Formula	Space group	Theory	Remark	Formation energy per atom [eV/atom]
SrCaLa2Au	P4/mmm	optB86b-vdW	doubtful: it includes the strain energy of another functional's geometry	-0.16
Rb$_{4}$KH$_{5}$	R$\bar{3}$m	SCAN+rVV10	-	-0.28
Ni$_{2}$Re	Cmcm	LDA	-	-0.07
CdK$_{2}$SiTe$_{4}$	I$\bar{4}$2m	PET-OMAD-S (machine-learned potential)	-	-0.58
Mo$_{2}$NbPt	P4$_{2}$/mmc	r2SCAN	-	-0.22
SnTeTl$_{2}$	I$\bar{4}$2d	GAM	-	0.06
CSi$_{6}$Sn	P$\bar{4}$2m	r2SCAN	-	0.31
Cu$_{2}$OS	Fmmm	PBEsol	-	-0.29
Ag$_{2}$CaTe$_{2}$	P$\bar{3}$m1	LDA	-	-0.66
AlBiCa$_{2}$O$_{6}$	I4/m	r2SCAN+D3(BJ)	-	-2.52
Al$_{6}$As$_{4}$GaP$_{3}$	R3m	r2SCAN+SOC	-	-0.65
Cu$_{2}$SnZr	P6$_{3}$/mmc	PBEsol	-	-0.33
Br$_{2}$HgO$_{2}$Sr$_{2}$	C2/m	HSE06	doubtful: it includes the strain energy of another functional's geometry	-2.05
AgCuZnSiSe4	I-4	r2SCAN	-	-0.45
Ir$_{2}$Pt	P$\bar{3}$m1	HSE06	doubtful: it includes the strain energy of another functional's geometry	0.04
Al$_{2}$LaPt$_{5}$	I4/mmm	SG4	-	-0.96
Au$_{3}$GeSr$_{2}$	R$\bar{3}$m	vdW-DF-cx	-	-0.63
BaBi$_{2}$LaPt$_{2}$	P$\bar{3}$m1	revTPSS	doubtful: it includes the strain energy of another functional's geometry	-0.81
CuGeSr$_{2}$	Amm2	r2SCAN	-	-0.38
Cs2TlPO4	Imm2	PBEsol	-	-1.98
AsSbSeTe$_{2}$	Cm	rVV10	-	-0.08
HgGa2PbCl4	C2/m	r2SCAN+SOC	doubtful: it includes the strain energy of another functional's geometry	-0.81
InNi2Ga	P4/mmm	r2SCAN+rVV10	-	-0.26
BaZrAsPO8	Cm	r2SCAN+rVV10	doubtful: it includes the strain energy of another functional's geometry	-2.81